Simulation summary

r2SCAN+U gives Hf3V4O16 (space group C2) (spin polarisation off) a G of 54 GPa and an elastic modulus of 146 GPa.
r2SCAN+U gives Na4GaVO4 (space group R-3m) a G of 20 GPa and an elastic modulus of 54 GPa.
GGA-PBEsol predicts that Zr4RhN2 (space group I4/mmm) has a G of 79 GPa and an elastic modulus of 210 GPa.
r²SCAN predicts that Cu5AgBe3Al (space group P4mm) has a G of 72 GPa and an elastic modulus of 186 GPa.
r²SCAN predicts that Na6MnO4 (space group P63mc) has a G of 26 GPa and an elastic modulus of 68 GPa.
r2SCAN+rVV10 gives SnGeTe2 (space group Fd-3m) a G of 39 GPa and an elastic modulus of 93 GPa.
r²SCAN predicts that Ca6La6ScGa6Al6Hf6SbO48 (space group R-3) has a G of 72 GPa and an elastic modulus of 186 GPa.
r²SCAN gives Ca2BiNbO6 (space group P21/c) a G of 64 GPa and an elastic modulus of 168 GPa.
r²SCAN gives LiBaAgSiTe4 (space group I-4) a G of 13 GPa and an elastic modulus of 35 GPa.
r²SCAN predicts that Tb2O(SeO3)2 (space group P42/ncm) has a G of 52 GPa and an elastic modulus of 135 GPa.
r²SCAN predicts that Sr5Pd4S (space group P-4m2) has a G of 22 GPa and an elastic modulus of 57 GPa.
GGA-PBEsol predicts that Ti2Pt2AlSb (space group I-42d) has a G of 63 GPa and an elastic modulus of 166 GPa.
r2SCAN+rVV10 predicts that Cd2Ge2Te3Se (space group R3m) has a G of 18 GPa and an elastic modulus of 48 GPa.
r²SCAN predicts that Ca3Ta2Nb4O12 (space group Pmm2) has a G of 90 GPa and an elastic modulus of 229 GPa.
r²SCAN gives LiCrV2S4 (space group P3m1) a G of 41 GPa and an elastic modulus of 104 GPa.
r²SCAN predicts that LuCoH3 (space group Cmcm) has a G of 79 GPa and an elastic modulus of 193 GPa.
r2SCAN+rVV10 predicts that Tl2Mg8Te9 (space group Pm-3m) has a G of 10 GPa and an elastic modulus of 26 GPa.
r²SCAN predicts that DyPtIn (space group P-62m) has a G of 36 GPa and an elastic modulus of 97 GPa.
r2SCAN+D4 predicts that Pt2SbTe2 (space group P63/mmc) has a G of 34 GPa and an elastic modulus of 88 GPa.
r²SCAN gives Os2TaAl (space group Fm-3m) a G of 163 GPa and an elastic modulus of 412 GPa.
r²SCAN predicts that molybdenum disilicide (MoSi2) (space group Fddd) has a G of 131 GPa and an elastic modulus of 328 GPa. When MoSi2 (I4/mmm) is measured, the Young's modulus is 420 GPa. When MoSi2 (tetragonal, I4/mmm) is measured, the shear modulus is 164.8 GPa (sample density 5.991 g/cm3, about 96% dense).
r²SCAN gives Sr2Se7O16 (space group P1) a G of 10 GPa and an elastic modulus of 24 GPa.
r²SCAN predicts that SrFe2Al4Si2 (space group P4/mmm) has a G of 63 GPa and an elastic modulus of 153 GPa.
r²SCAN gives Cs4NbInP4 (space group P21212) a G of 9 GPa and an elastic modulus of 23 GPa.